* Sc₂TaFe [No. 44]: PBEsol+DMFT calculated electronic band gap 0.00 eV
* TaTiIr10 [Pmmm], -2% biaxial strain in the (001) plane: MS-B86bl calculated electronic band gap 0.00 eV
* TaMoSi₂C₄ [No. 156], P3m1 atomic arrangement with 10% mixed pairs: hybrid DFT (HSE06) calculated electronic band gap 0.00 eV
* ordered In₀.₆₂₅Ga₀.₃₇₅Te₀.₅Se₀.₅ [No. 156], -1% isotropic strain within the (0001) plane: HSE06+D3 mean atomic volume 30.7 Å3/atom
* magnesium metasilicate post-perovskite, under 4.5 GPa: LAK median of the optical transition energies 15.02 eV
* CaAuSb [No. 186]: PET-OMat-S (machine-learned potential) B0 46 GPa
* PtMn [P4/mmm]: DFT (PBEsol) magnetization M 0.00 Bohr magnetons per atom
* Au₃Pd₄ [No. 139]: DFT (PBEsol) mean atomic volume 15.7 Å3/atom
* Ni₄BGe [No. 123], keeping the Ni₄BSi lattice: DFT (PBEsol) density of states N(E) averaged over approximately EF ± 0.2 eV 0.323 states/eV per atom, shear modulus (VRH average) 57.39 GPa, Young's modulus (Voigt–Reuss–Hill average) 159.8 GPa, C11 313.5 GPa, C12 206.8 GPa, C13 214.7 GPa
* ZnTe (zinc telluride) [No. 181], -3% (101̄0) biaxial strain, out-of-plane dimension fixed: SG4 directional harmonic mean hole mass ⟨1/mh*⟩⁻¹ 0.143 m0, strain energy 21.42 meV atom⁻¹, average in-plane stress (σxx + σyy)/2 (tensile > 0) -4.747 GPa [experiment: unstrained ZnTe (F-43m): hole mass 0.6 m_e (300 K)]
* Sr₂MnO₃ [No. 15]: DFT (r2SCAN) (remark: not the ground state) shortest center-to-vertex distance in the Sr coordination polyhedron 2.461 Å, maximum first-shell bond length around strontium 2.762 Å
* Mn2Ni3 [R-3m], -3.6% biaxial strain in the (10-10) plane: DFT (r2SCAN) (remark: doubtful) magnetization M 1.03 Bohr magnetons per atom